Calculated properties

Pd2Cu2InSn (space group I4mm), (100) surface, 5.6 Å film
functional: BEEF-vdW
work function φ: 4.52 eV

TaCu2Al (space group P4mm), (110) surface, 4.0 Å film
functional: WC
density of states within about 0.2 eV of the Fermi energy: 0.725 states/eV per atom